Compound & Symmetry & Case & Method & Remark & Result \\
\hline
gaseous NbO(NH2)3⁺ & - & doublet, cation of: triamidooxoniobium & ωB97X-D3(BJ) & - & largest angle subtended at Nb by N and O 111 ° \\
decomposition of surface-bound SiHN(CH$_{3}$)$_{2}$ to surface-bound N(CH$_{3}$)$_{2}$ and SiH on silicon-terminated Mo$_{5}$Si$_{3}$(110) & - & - & optB88-vdW//rev-vdW-DF2 & not checked against measurements & energy of reaction with all species adsorbed separately -0.33 eV \\
bare (100) face of TiN & - & S atom (in F2S, which has no bond to the surface; bonded to 2 F) of reacted SF6 (split into F2S (with no bond to the surface) and 4 × F (on Ti)), surface coverage 0.86 nm⁻² & r2SCAN ΔSCF on r2SCAN+rVV10 geometries & not checked against measurements; other products may be lower; a charge-transfer final state, so the main line may lie higher & shift in S 2p3/2 core ionisation energy (binding energy plus adsorbate-free surface work function) relative to sulfur attached to 6 F in SF$_{6}$ gas -12.56 eV; screening contribution to the S 2p3/2 binding energy shift with respect to S bound to 6 F in gaseous SF$_{6}$, with the work function of the adsorbate-free surface added -2.72 eV \\
Si-terminated ZrSi$_{2}$(021) surface with an adsorbed CH$_{3}$O layer (lattice constants c < a < b) & - & slab cell with a surface area of 0.92 nm² & RPBE//rev-vdW-DF2 & not checked against measurements; the surface itself rearranges & mean energy of formation per adspecies at a surface density of 6.6 nm⁻², relative to CH$_{4}$(g), H$_{2}$O(g) and H$_{2}$(g) 0.70 eV; mean energy of formation per adspecies at a surface density of 7.6 nm⁻², relative to CH$_{4}$(g), H$_{2}$O(g) and H$_{2}$(g) 0.78 eV; mean energy of formation per adspecies at a surface density of 8.7 nm⁻², relative to CH$_{4}$(g), H$_{2}$O(g) and H$_{2}$(g) 0.89 eV; mean energy of formation per adspecies at a surface density of 9.8 nm⁻², relative to CH$_{4}$(g), H$_{2}$O(g) and H$_{2}$(g) 0.98 eV; mean energy of formation per adspecies at a surface density of 10.9 nm⁻², relative to CH$_{4}$(g), H$_{2}$O(g) and H$_{2}$(g) 1.17 eV \\
Ru & P63/mmc & N migration by the interstitial mechanism, in the slowest direction, within the (001) plane & PBEsol + harmonic transition-state theory on rescaled r2SCAN geometries and vibrations & the same calculation in r2SCAN missed its lab check on diffusivities & base-10 logarithm of the diffusivity D (m²/s) at 100 °C -23.8; base-10 logarithm of the diffusivity D (m²/s) at 400 °C -16.0; base-10 logarithm of the diffusivity D (m²/s) at 800 °C -12.4; apparent activation energy of the diffusion coefficient at 400 °C 1.29 eV; log10 of the diffusion pre-exponential factor D$_{0}$ (m²/s) at 400 °C -6.3 \\
a free-standing (201) film of 8 cation layers cut from antipolar orthorhombic (Pbca) HfO2 & - & indexed on a 10.0 × 5.2 × 5.0 Å cell, bare & r2SCAN+rVV10 & not checked against measurements; the k-mesh can miss a band edge & ionization energy averaged over both surfaces 6.11 eV; electron affinity E$_{vac}$ − E$_{C}$ (avg. of both sides) 1.88 eV; computed band gap (counting any surface states) 4.2 eV \\
a-TiO$_{2}$ slab with 4.1 surface OH per nm² & - & reaction [C4H9O3P]H* + Ru(EtCp)2 → [C4H9O3P]Ru(EtCp)* + EtCpH (Ru(EtCp)2 = bis(ethylcyclopentadienyl)ruthenium) at a full inhibitor layer of butylphosphonic acid (bound by BuPO3H2 + OH* → PC4H10O3* + H2O; 3.4 per nm²), lateral cell area 1.46 nm², under 10 Pa of gas & transition-state theory on r2SCAN+rVV10 & not checked against measurements; one patch of a glass that a learned potential made; with estimated vibrations & Arrhenius activation energy for reaction from the adsorbed state (250 °C) 2.75 eV; log10 of the first-order pre-exponential factor for reaction of the adsorbed species in s⁻¹ at 250 °C 12.7; log10 of the forward rate constant from the adsorbed state (s⁻¹) at 250 °C -13.8; log10 of the backward rate constant (s⁻¹) at 250 °C -1.1; E$_{a}$ for desorption of the gaseous product (Arrhenius, 250 °C) 1.33 eV; log10 of the attempt frequency for desorption of the volatile product in s⁻¹ at 250 °C 16.1 \\
Se–Tl pair (neutral atoms, isolated) & - & lowest electronic state found, relative to the separated-atom limit & scalar-relativistic r2SCAN & not checked against measurements & interaction potential at an internuclear distance of 0.8 Å 612.6 eV; interaction potential at an internuclear distance of 0.9 Å 376.1 eV; interaction potential at an internuclear distance of 1 Å 233.0 eV \\
water-induced Nb–N bond breaking at an oxidized niobium nitride surface under aqueous conditions (cluster model: NbO(OH)2-NHNbO(OH)2) & - & hydrolytic cleavage in neat water with 3 additional explicit waters & ωB97M-V/SMD//B3LYP-D4 & this method missed its lab check; the change with temperature is unreliable; the metal has fewer neighbors than in many solids, so may react far more easily than its film; the metal may hold too few waters; ωB97M-V's barriers on metals are below measured ones; forms with a further bridge, which can be much lower, were left out & Gibbs free energy barrier at 80 °C (largest rise from the reactants or any preceding minimum) 23.8 kJ/mol; log₁₀(k$_{TST}$/s⁻¹) per bond (pure H₂O, 80 °C) 9.3; Gibbs free energy barrier at 160 °C (largest rise from the reactants or any preceding minimum) 23.4 kJ/mol; log₁₀(k$_{TST}$/s⁻¹) per bond (pure H₂O, 160 °C) 10.1 \\
polar orthorhombic HfO$_{2}$ (space group 29) with cation-site Ca at 3.12% and compensating O vacancies on 1.56% of the O sublattice & - & (001) film under +1% biaxial strain, one quasirandom Hf$_{31}$CaO$_{63}$ supercell, lowest of the unconstrained polarization-reversal paths found, 32 f.u. reversed & r2SCAN+rVV10 & not checked against measurements; the path passes a structure below both polar states & barrier height for polarization switching 32.2 meV per formula unit \\
low-density amorphous InGaZnO$_{4}$ (5.53 g/cm³) & - & Zn atom (bonded to 4 O; 3.58 Å from the defect) at interstitial H (charge -1; as a hydroxyl; nearest metals Zn at 2.5 Å, Zn at 2.5 Å, In at 2.6 Å, Ga at 2.7 Å and Ga at 2.9 Å) & r2SCAN & not checked against measurements; a learned potential made the glass; metals trap two of the electrons, and in HSE06 such forms are almost never as stable as charge +1; without the cell's charged background, about 0.2 eV higher per unit of positive charge; with the core hole its sign may differ & Zn 1s binding energy shift without final-state effects, relative to the Zn average in the defect-free film -0.02 eV; initial-state Zn 1s core-level shift (CLS) from the same atom's binding energy in the pristine structure 0.09 eV \\
tetragonal (P42/nmc) ZrO2 with Al on 6.25% of the cation sites and compensating vacancies on 1.56% of the O sites & - & clamped to the polar phase's (001) plane at -3% biaxial strain, in its own lowest orientation, one quasi-random Zr30Al2O63 cell & HSE06 on r2SCAN+rVV10 geometries & not checked against measurements & HOMO energy relative to the polar Pca2_1 film, anion-aligned -0.23 eV; CBO with respect to the polar Pca21 film, aligned at the anions -0.09 eV \\